Computed values

lutetium protactinium nitride LuPa3N4 [#166], (01-18) surface | r²SCAN | surface energy 1.71 J/m2
cesium rubidium cadmium chloride CsRbCd2Cl6 [#31], (101) surface | r2SCAN+rVV10 | surface energy 0.40 J/m2